First-principles data

Formula; Symmetry; Theory; Remark; Magnetic moment [Bohr magnetons per atom]
NbLuGe; P4/nmm; r2SCAN+rVV10; the magnetic order is undecided; 0.21
BO48H16N15Xe16F32; Cm; r2SCAN+D4; -; 0.00
NdLiS2; P2_1/c; r2SCAN+rVV10; 4f moments left out; 0.00
AlCdLa3S7; P6_3; DFT-HSE06; -; 0.00
CoTbO3; Pnma; r2SCAN+rVV10; 4f moments left out; 0.00
SrPtP2O8; C2/m; r2SCAN+rVV10; -; 0.00
RhY11F36; P1; DFT-r2SCAN; -; 0.00
W2TiO8; C2/c; DFT-HSE06; -; 0.00
Sn2Al2O7; C2/c; DFT-r2SCAN; -; 0.00
GaSrGeH; P3m1; DFT-r2SCAN; -; 0.00
AlBiO3; R3m; DFT-r2SCAN; -; 0.00
Sr24Sb7(BO3)8P; P-3m1; DFT-r2SCAN; -; 0.00